Simulation summary

Within PBEsol, Sn at the Σ3 (112)[1-10] coherent twin boundary in bcc W (1.36 solutes per nm² of boundary) (remark: the same calculation in r2SCAN missed its lab check) is found to have a minimum segregation energy over all sites, relative to the most stable bulk W site (negative if bound) of -0.41 eV.

Within r2SCAN with HSE06 band edges, Ag_i in α-Ga2O3 (remark: a lower state may be missing; such peaks were too low in GaN) is found to have a PL peak position for radiative electron capture by the +2 charge state of 1.59 eV.

Within DD-r2SCAN, Pd on In's site in zinc-blende InP (F-43m) (net spin 3 μB at charge 0 and 2 μB at charge -1) (remark: the spin is unsure; such values missed their lab check) is found to have a relaxation energy in charge state 0, from the equilibrium geometry of charge state -1 of 0.16 eV, a Huang–Rhys factor for lattice relaxation after the charge-state change -1 → 0, evaluated in charge state 0 of 11, an effective mode energy in charge state 0, one-dimensional 0/-1 configuration coordinate of 12 meV, a relaxation energy in charge state -1, from the equilibrium geometry of charge state 0 of 0.17 eV, a Huang–Rhys factor for lattice relaxation after the charge-state change 0 → -1, evaluated in charge state -1 of 12 and an effective mode energy in charge state -1, one-dimensional 0/-1 configuration coordinate of 13 meV.

aqueous-phase [Ce(C7H4O3)(H2O)6]+ (square antiprismatic, doublet, ligand bound by 1 carboxyl O and 1 phenolic O; ligand, in any protonation state: salicylate) was studied in B3LYP-D4/C-PCM with no outer waters, where its highest ν_harm equals 3841 cm⁻¹.

Within LC-ωPBE-D3(BJ)/SMD//B3LYP-D4, hydrolysis of the Si–Si bond in the SiGe cluster model SiF3-Si(SiH3)2GeH3 in aqueous solution (extra explicit H2O: 3, medium: pure water, path: associative, not the lowest found) (remark: this method missed its lab check) is found to have a ΔG‡(25 °C, largest rise from reactants or any earlier minimum) of 88.7 kJ mol⁻¹.

Li on Al's site in wurtzite AlN (P63mc) (charge -1, spin 1/2, about C3v symmetry, nucleus: Li with 4 N at 1.95 to 2.37 Å, part of the defect, 2.37 Å from the atom with the most spin) was studied in HSE06, where its isotropic hyperfine constant a(⁷Li) equals -7.27 MHz, its dipolar HFCC A_dip of ⁷Li (A∥ = A_iso + 2A_dip) equals 2.54 MHz, its ⁷Li quadrupolar coupling constant CQ equals -0.41 MHz, its EFG asymmetry parameter η equals 0.00, its spin density integrated over the atom's Voronoi cell equals 0.018 electrons and its s-orbital spin population in the atom's PAW sphere equals -0.001 electrons.

Within rev-vdW-DF2, the band of the bend of OH bonded to Hf (one mode per cell) at the reacting site before the step O-H* + RuCp2 → O-Ru(C5H5)* + CpH on hydroxylated m-HfO2(-111) surface (OH coverage: 2.3 nm⁻² terminal, 2.3 nm⁻² bridging) (lateral cell size 1.3 nm²) (remark: not checked against measurements) is found to have an IR intensity per cell with the field normal to the surface of 17 km/mol.

Within r2SCAN with half a core hole, an O atom (neighbours Ga at 1.96 Å (which has 4 O), In at 2.22 Å (5 O), In at 2.27 Å (5 O), In at 2.30 Å (6 O); 2.42 Å from the defect) at an O vacancy (charge +2; the missing O was bonded to 4 In; nearest metals In at 2.2 Å, In at 2.4 Å, In at 2.6 Å, Ga at 2.7 Å and In at 2.8 Å) in amorphous In-Ga-Zn oxide (In:Ga:Zn = 2:3:1) (1 eV broadening, energy scale calibrated to ZnO's measured peak) (remark: not checked against measurements; a learned potential made the glass) is found to have an O K-edge XANES peak height (absolute cross section, peak 1 of 4) of 1.63 Mb, an O K-edge XANES peak height (absolute cross section, 2nd of 4 peaks) of 0.74 Mb, an absolute height of the 3rd of 4 oxygen K-edge absorption peaks of 0.51 Mb and an oxygen K-edge X-ray absorption cross section at peak 4 of 4 of 0.51 Mb.